Calculated properties

| Formula | Space group | System | Functional | Remark | Result |
|---|---|---|---|---|---|
| a 2-atom Ru cluster on Ru(0001), with a quarter layer of O in hcp hollows (2×2) | - | lowest form found, including any reaction with the surface | RPBE | the same calculation in r2SCAN+rVV10 missed its lab check; it reacts with the surface, and a lower structure may well be missing | binding energy per atom relative to isolated adatoms (positive = bound) 1.16 eV; E_f/atom, referenced to the bulk metal 1.25 eV; per-atom atomisation energy of the adsorbed cluster into gas-phase atoms, leaving the clean slab 4.73 eV |
| α-cristobalite SiO2(101) with 4.9 single silanols per nm² | - | reaction O-SiMe3* + MgCp2 → O-Mg(C5H5)* + Si(C5H5)Me3 (inhibitor's displacement; following O-H* + SiMe3(NMe2) → O-SiMe3* + HNMe2; the grafted Si is bonded to one O of the surface), 1.63 nm² cell | ωB97M-V//r2SCAN+rVV10 | not checked against measurements | adsorption energy of the reactant before it reacts (negative values mean binding) -0.95 eV; reaction energy after desorption of the gaseous product, relative to the separated reactants 0.53 eV; E(separated products, best site found) − E(separated reactants) 0.45 eV; reaction energy to the adsorbed product state, referenced to the separated reactants, before desorption -0.27 eV; desorption energy of the gaseous product 0.80 eV |
| gas-phase release of a singly charged chlorine cation from MoCl2Br3⁺ to form MoClBr3 | - | - | ωB97M-V//ωB97X-D3(BJ) | not checked against measurements; a ground state's spin is unsure | 0 K dissociation energy 5.42 eV |
| YF3(010) surface | - | reaction Y(CH3)2* + F* + Al(CH3)3(g) → Y(CH3)3* + AlF(CH3)2(g) at a top Y atom (originally bonded to 8 F), cell area 1.66 nm² | rev-vdW-DF2//r2SCAN+rVV10 | not checked against measurements | ligand uptake energy (negative = exothermic) 1.68 eV |
| zinc-blende GaAs | F-43m | Pt on Ga's site, charge -1, no free-carrier scattering, 1e20 defects/cm³, 300 K, relaxation-time approximation | r2SCAN + T-matrix and Boltzmann transport | this method missed its lab check on dopants that give free carriers; the defect's scattering is probably a little low; rough, as its electronic state depends on the k-points; sensitive to a small gap between the defect's levels | upper cutoff frequency for 50% of the cumulative phonon thermal conductivity 1.9 THz; phonon mean free path at 50% cumulative thermal conductivity 73 nm |
| adsorbed S atom on the Cu(111) surface | - | 2.0 × 10¹⁴ S atoms/cm², lowest-energy position | rev-vdW-DF2 | - | maximum host-atom displacement Δr_max 0.10 angstrom; energy cost of distorting the host lattice 0.09 eV |
| bare Mo(110) slab | - | reaction toluidine → C7H8N* + H* (by N-H scission; toluidine = p-toluidine), 1.12 nm² supercell, gas pressure 10 Pa | transition-state theory on optB88-vdW//r2SCAN+rVV10 | r2SCAN+rVV10 missed its lab check on sticking probabilities; with estimated vibrations | log10 of the rate constant from the adsorbed state in s⁻¹ at 250 °C 5.2 |
| bare W(110) | - | Mo(CO)6 adsorbed on a full inhibitor layer of isopropanol (bound by iPrOH → C3H7O* + ½ H2; 4.0 per nm²), less one molecule per cell,, 1.48 nm² cell | rev-vdW-DF2//r2SCAN+rVV10 | not checked against measurements; it binds more strongly between the inhibitors | molecular E_ads, negative for exothermic adsorption -0.26 eV |
| gas-phase dissociation MoMeCl3 → MoCl3 + CH3 | - | - | B2GP-PLYP-D3(BJ)//ωB97X-D3(BJ) | not checked against measurements | bond dissociation energy at 0 K 2.32 eV |
| HCOO/Ir(211) | - | - | optB88-vdW//rev-vdW-DF2 | the same calculation in rev-vdW-DF2 missed its lab check | reaction energy to form it from the gases H2O, CH4 and H2 0.32 eV |
| amorphous In-Ga-Zn oxide (In:Ga:Zn = 1:4:1) | - | O atom (bonded to 2 Ga and 1 Zn; 3.63 Å from the defect) at an O vacancy holding two H (charge +2; as one H on metal and a hydroxyl; the missing O was bonded to 1 In and 2 Ga; nearest metals Ga at 1.6 Å, Ga at 2.0 Å, In at 2.6 Å, Ga at 3.2 Å and Ga at 3.3 Å) | LAK on r2SCAN geometries | such values missed their lab check; a learned potential made the glass | electric quadrupole coupling constant C_Q of the O-17 nucleus 4.90 MHz |
| shorted Hf0.5Zr0.5O2-based FeCAP (Pca21 phase, (001) orientation) with MoSi2(001) electrodes terminated by silicon | - | 8 cation planes thick, ordered alloy, tetragonal MoSi2 strained to fit the film, abrupt single-domain model, polarization counted from cubic fluorite, polarized from bottom to top, with one O moved from the film's outermost layer into the electrode at the top interface, one per 53 Å², neutral cell | r2SCAN+rVV10 | not checked against measurements; an unfinished lab check has two electrodes in the wrong order | E(O moved into electrode) − E(O on its original site) 4.40 eV |
| N on O's site in amorphous In-Ga oxide (In:Ga = 1:5) | - | at an O site originally bonded to Ga at 1.80 Å, Ga at 1.85 Å, Ga at 1.95 Å | HISS | a learned potential made the glass; not checked against measurements, and a related check on crystals missed; a single hole may be bound too weakly; one site in one model | donor ionization energy (+1/0) 2.60 eV; trap depth Ec − Et (0/-1) 1.12 eV; trap level Et − Ev (+1/0) 1.62 eV; acceptor ionization energy (0/-1) 3.10 eV |
| beta-silicon nitride | P63/m | migration of the As(N)–V(N) pair, path: the lowest for long-range travel along one line, charge +1 | HSE06 | not checked against measurements | lowest eigenvalue of the saddle-point elastic dipole tensor relative to the orientation-averaged ground state (positive for lattice expansion) -7.1 eV; intermediate principal value of the saddle-point elastic dipole tensor relative to the orientation-averaged ground state (positive = expansive) 4.5 eV; largest principal value of the saddle-point elastic dipole tensor relative to the orientationally averaged ground-state dipole tensor (positive for lattice expansion) 14.1 eV |
| gas-phase dissociation Si(allyl)H3 → Si(allyl)H2 + H | - | - | PBE0-D3(BJ)//ωB97X-D3(BJ) | not checked against measurements | bond dissociation energy at 0 K 3.68 eV |
| gaseous SiI(OMe)2 | - | name: iododimethoxosilicon | r2SCAN-D4//ωB97X-D3(BJ) | not checked against measurements | vertical ionisation energy (VIE) 7.80 eV; IP_ad 6.67 eV; vertical electron affinity (VEA) 1.07 eV; EA_adiab 2.15 eV; vertical electron detachment energy of the anion 2.88 eV |
| Hf9Ni11 | I4/m | crystal structure from r2SCAN | LAK | - | ballistic conductance per unit area across the (001) plane 0.324 ×10¹⁵ S/m²; ballistic conductance per unit area across the (100) plane 0.322 ×10¹⁵ S/m²; ballistic conductance per unit area across the (110) plane 0.320 ×10¹⁵ S/m²; ballistic conductance per unit area across the (101) plane 0.337 ×10¹⁵ S/m²; ballistic conductance per unit area across the (111) plane 0.336 ×10¹⁵ S/m² |
| V_O in a-In-Ga-Zn-O (In:Ga:Zn = 1:3:2) | - | averaged across samples | HISS + transition-state theory with r2SCAN prefactors | a learned potential made the glass; not checked against measurements | log10(D [cm²/s]) (q = +2, T = 100 °C) -24.9; log10(D [cm²/s]) (q = +2, T = 200 °C) -19.9; log10(D [cm²/s]) (q = +2, T = 300 °C) -16.6; log10(D [cm²/s]) (q = +2, T = 400 °C) -14.4 |
| the reaction PF3* → PF2* + F* on Ni-terminated δ-Ni2Si(100) (axes b < a < c) | - | - | harmonic transition-state theory on rev-vdW-DF2 | this method missed its lab check on barriers | log₁₀ of the forward rate constant kf (s⁻¹) at 200 °C 0.7; log₁₀ of the forward rate constant kf (s⁻¹) at 300 °C 2.9; log₁₀ of the forward rate constant kf (s⁻¹) at 400 °C 4.4; base-10 logarithm of the per-site reverse rate constant in s⁻¹ at 300 °C and unit coverages 1.8; base-10 logarithm of the reactive sticking coefficient at 300 °C -0.3 |
| pristine (0001) facet of α-phase Al2O3 | - | Si atom (in C2H7Si; bonded to H and 2 C, and to O of the surface) of reacted SiHMe3 (split into C2H7Si (on Al and O) and CH3 (on Al)), θ = 0.73 nm⁻² | HSE06 ΔSCF on r2SCAN+rVV10 geometries | not checked against measurements; other products may be lower | core-level Si 2p3/2 binding-energy shift (relative to Si bonded to H and 3 C in gaseous SiHMe3) 0.89 eV |
| S substituting for Ni at the Σ5 (210)[001] symmetric tilt grain boundary in CsCl-type NiAl | - | most stable site, one solute atom per 0.73 nm² | r²SCAN | - | distance between the sulfur solute and its closest nickel neighbor 2.14 angstrom; distance between the sulfur solute and its closest aluminum neighbor 2.39 angstrom; atoms-in-molecules (AIM) charge of the S solute atom -1.48 e; V_Vor(S solute) 12.8 Å^3 |
| surface decomposition of CH3C(CH2)NH2* to CH2C(CH2)NH2* + H* on the Si termination of CoSi2(111) | - | - | harmonic transition-state theory on r2SCAN+rVV10//rev-vdW-DF2 | the same calculation in rev-vdW-DF2 missed its lab check on barriers | log₁₀ of the forward rate constant kf (s⁻¹) at 200 °C 5.5; log₁₀ of the forward rate constant kf (s⁻¹) at 300 °C 6.7; log₁₀ of the forward rate constant kf (s⁻¹) at 400 °C 7.6; base-10 logarithm of the per-site reverse rate constant in s⁻¹ at 300 °C and unit coverages 4.6; base-10 logarithm of the reactive sticking coefficient at 300 °C 0.0 |
| [RuOF4(OH)]⁻ anion in water | - | octahedral structure, 2S + 1 = 1 | ωB97M-V/SMD//B3LYP-D4 with no outer waters | - | HOMO energy -11.048 eV; lowest unoccupied molecular orbital (LUMO) energy (state may be diffuse) -2.791 eV; solvation free energy (continuum model) -246.3 kJ/mol; μ about the COM 6.36 D |
| OH-terminated m-ZrO2(-111) (4.5 bridging OH nm⁻²) | - | S atom (in CH3S; bonded to C, and to Zr of the surface; accepting an H bond from O) of reacted MeSH (split into CH3S (on Zr) and H (on O)), θ = 0.75 nm⁻² | r2SCAN ΔSCF on r2SCAN+rVV10 geometries | its lab check passed, but had no case like this; other products may be lower | S 2p3/2 BE (vs. E_vac of the adsorbate-free surface, one-point calibration to experiment) 166.00 eV |